Calculated properties

Compound	Symmetry	Functional	Remark	DOS within ~0.2 eV of EF [states/eV per atom]
Au5GaP	#123	r²SCAN	-	0.324
TiMo2S2Se4	#156	GFN1-xTB (tight binding)	doubtful: it relaxed to a cell whose proportions differ from the given one's by over 8%	0.541